First-principles data

Task: estimate the TASK on r2SCAN+rVV10 geometries result for Ge-doped 2H-WSe2 (P63/mmc) with 2.08% of Se sites substituted (6.7×10²⁰ cm⁻³) (non-SOC calculation, bulk layered phase, ordered array of charge-neutral dopants, undoped lattice constants from r2SCAN+rVV10) (remark: not checked against measurements).
Answer: E_C at 0.25 of K→H minus E_CBM (undoped host) 0.097 eV, change on doping of the conduction-band valley energy at 0.25 from K to H relative to E_C -0.004 eV and depth of the K valence valley below the VBM, undoped host 0.222 eV

Q: What does LAK on r2SCAN+rVV10 geometries give for substitutionally doped 2H-MoSe2 (P63/mmc, S on Se, site fraction 6.25%, N_S = 2.0×10²¹ cm⁻³) (non-SOC calculation, bulk layered phase, ordered array of charge-neutral dopants, undoped lattice constants from r2SCAN+rVV10) (remark: not checked against measurements)?
A: The E_C at 0.25 of K→H minus E_CBM (undoped host) is 0.172 eV, the change on doping of the conduction-band valley energy at 0.25 from K to H relative to E_C is -0.016 eV, the depth of the K valence valley below the VBM, undoped host is 0.315 eV and the Δ(E_VBM − E_K) of the valence valley at K on doping is 0.038 eV.

Q: What does r2SCAN on r2SCAN+rVV10 geometries give for Fe-doped 2H-WS2 (P63/mmc) with 4.17% of W sites substituted (7.7×10²⁰ cm⁻³) (layered bulk, ordered neutral dopant array, undoped-host r2SCAN+rVV10 cell, -6m2 site, no SOC) (remark: not checked against measurements; another form is close in energy, and other methods may prefer it)?
A: The E_C at 0.25 of K→H minus E_CBM (undoped host) is 0.169 eV.